We ran r²SCAN+rVV10 on Al1 P2 Sc1 [Pmn21] and found that its atomic volume is 19.6 Å³ per atom. When Ta7Bi [F4132] (no spin) is calculated with r2SCAN, the atomic volume is 18.9 Å³ per atom. We ran rev-vdW-DF2 on Br2 F9 Nb3 O2 [P-1] and found that its atomic volume is 17.7 Å³ per atom. We ran r2SCAN on N2 Ti1 Y1 [P4/nmm] and found that its atomic volume is 13.2 Å³ per atom. We ran r2SCAN on Ba2 Cu2 Se3 [P1] and found that its atomic volume is 29.7 Å³ per atom. When NaLiTi2H2F12 [P1] is calculated with r²SCAN0, the atomic volume is 12.9 Å³ per atom. When Ag2HfSiO5 [P212121] is calculated with r2SCAN, the atomic volume is 13.2 Å³ per atom. We ran r2SCAN on Hf2 Mn1 N5 Ta1 [Cm] and found that its atomic volume is 12.8 Å³ per atom. When Ge1 O7 Y3 [C2221] is calculated with r2SCAN, the atomic volume is 12.6 Å³ per atom. We ran r²SCAN+rVV10 on Mg3 O2 Se1 [I4/mmm] and found that its atomic volume is 13.8 Å³ per atom. We ran r2SCAN on Sr2VO4F [P21/c] and found that its atomic volume is 15.3 Å³ per atom. When Mn2 Mo1 O6 [Pbcn] is calculated with r2SCAN, the atomic volume is 10.4 Å³ per atom. We ran HSE06 on Bi2Pa2NpHfO12 [Pm] and found that its atomic volume is 13.2 Å³ per atom. We ran r2SCAN on Ge2 Mn1 Mo1 Sm1 [P4/nmm] and found that its atomic volume is 18.7 Å³ per atom. We ran r²SCAN+rVV10 on Ge1 S1 Se1 [C2/m] and found that its atomic volume is 27.5 Å³ per atom. We ran r2SCAN on ScGa4N5 [Pmn21] (no spin) and found that its atomic volume is 11.5 Å³ per atom.